DFT results

the gas-phase dissociation TaCl5(NHMe2)⁺ (in loosely held pieces) → TaCl5 + HNMe2⁺ by ωB97M-V//ωB97X-D3(BJ) (remark: not checked against measurements) => reaction energy for dissociation at 0 K 0.55 eV
loss of a neutral Ag atom from gaseous AgS⁺ to give S⁺ by ωB97M-V//ωB97X-D3(BJ) (remark: not checked against measurements) => reaction energy for dissociation at 0 K 4.46 eV
CFBrI₂⁺(g) dissociating from its rearranged geometry to CFBrI⁺(g) and I(g) by ωB97M-V//ωB97X-D3(BJ) (remark: not checked against measurements) => reaction energy for dissociation at 0 K 0.26 eV
gas-phase dissociation BMe(OMe)2⁺ → BMe(OMe) + OCH3⁺ (rearranged) by ωB97M-V//ωB97X-D3(BJ) (remark: not checked against measurements) => reaction energy for dissociation at 0 K 3.00 eV
gas-phase dissociation Zr(MeCp)Me⁺ → Zr(MeCp) + CH3⁺ by ωB97M-V//ωB97X-D3(BJ) (remark: not checked against measurements; a ground state's spin is unsure) => reaction energy for dissociation at 0 K 7.28 eV
gas-phase dissociation ZrEtCl⁻ → ZrCl⁻ + C2H5 by ωB97M-V//ωB97X-D3(BJ) (remark: not checked against measurements) => reaction energy for dissociation at 0 K 2.71 eV
gas-phase dissociation AlH(OMe)2⁺ → AlH(OMe)⁺ + OCH3 by ωB97M-V//ωB97X-D3(BJ) (remark: not checked against measurements) => reaction energy for dissociation at 0 K 1.93 eV
gas-phase dissociation InMe(nPr)⁺ → InMe + nPr⁺ (rearranged) by ωB97M-V//ωB97X-D3(BJ) (remark: not checked against measurements) => reaction energy for dissociation at 0 K 2.36 eV